DFT results

| formula | system | functional | remark | result |
|---|---|---|---|---|
| NbCl5 on mono-H-terminated Si(100)-(2×1), both dimer atoms carrying one H each | non-dissociative adsorption, θ = 0.85 nm⁻² | r2SCAN+rVV10 | - | adsorbate net charge from Bader analysis -0.14 e; vacuum level shift ΔE_vac due to adsorption 0.34 eV |
| tailed-C7 adsorbed on Mo(321) | tailed-C7: a ring of six bare carbon atoms with a seventh on it | rev-vdW-DF2 | - | q_ads (Bader) -3.44 e; work function change upon adsorption at one adsorbate per 1.11 nm² 0.16 eV; highest harmonic wavenumber of the adsorbate 1102 1/cm |
| Rh(CH2CHCH2)3 adsorbed on Rh(111) with a precoverage of 3.2 CH2CHCH2 nm⁻² | surface cell area 1.57 nm² | rev-vdW-DF2 | - | q_ads (Bader) 0.00 e; work function change upon adsorption, ΔΦ -0.07 eV; highest harmonic wavenumber of the adsorbate 3126 1/cm |
| RuO4(ads) on a-SiO2, Si-CH3 site density 4.1 /nm² | non-dissociative adsorption, θ = 0.69 nm⁻² | r2SCAN+rVV10 | one small patch, and a learned potential made the glass; at best metastable, as a reacted form is lower in r2SCAN+rVV10 | adsorbate net charge from Bader analysis -0.04 e; vacuum level shift ΔE_vac due to adsorption 0.08 eV |